First-principles data

r2SCAN predicts that Pt3BBi (C2/m) has a colour parameter L* of 81, a CIELAB red-green coordinate a* of -1, a CIELAB yellow-blue coordinate b* of 4 and a CIELAB chroma C* of 4.